We ran PBEsol on Cs₂PbSnBr₆ in P4/mmm, no. 123 (remark: doubtful: it includes the strain energy of another functional's geometry) and found that its formation energy from the elements is -1.37 eV atom⁻¹.
When rock-salt calcium monotelluride is calculated with PET-OMat-S (machine-learned potential), the modulus of rigidity (Hill average) is 23.53 GPa, the Hill-averaged Young's modulus is 58.67 GPa, the C11 is 83.52 GPa, the C12 is 16.15 GPa, the C44 is 18.45 GPa and the Poisson's ratio (Voigt–Reuss–Hill average) is 0.247.
When TlLuO₂ in R-3m, no. 166 is calculated with PET-MAD-S 1.6+D3(BJ) (machine-learned potential), the frequency of the lowest Γ-point optical mode (negative values denote imaginary frequencies) is 20.12 1/cm.
We ran PET-OMat-S (machine-learned potential) on Li₂InSn in Fm-3m, no. 225 (at 2 GPa) and found that its modulus of rigidity (Hill average) is 22.21 GPa, its Hill-averaged Young's modulus is 56.65 GPa, its C11 is 59.46 GPa, its C12 is 33.26 GPa, its C44 is 31.64 GPa and its Poisson's ratio (Voigt–Reuss–Hill average) is 0.275.
We ran Stillinger-Weber (force field) on Hg₅S₃Se₂ in I-4m2, no. 119 and found that its C44 is 26.29 GPa, its Poisson's ratio (Voigt–Reuss–Hill average) is 0.341, its speed of sound (longitudinal, polycrystalline) is 3.367 km s⁻¹, its transverse wave speed cT in a polycrystalline solid is 1.655 km s⁻¹ and its Debye temperature derived from elastic moduli is 186.1 K.
We ran PET-OMat-S (machine-learned potential) on PdNi4Si10 in Immm and found that its formation energy from the elements is -0.31 eV atom⁻¹.
We ran r2SCAN on CuAuSn in I4/mmm, no. 139 (remark: doubtful: it includes the strain energy of another functional's geometry) and found that its formation energy from the elements is -0.07 eV atom⁻¹.
We ran GFN1-xTB (tight binding) on CSi₉ in I-4, no. 82 and found that its volume per atom is 19.3 Å^3/atom.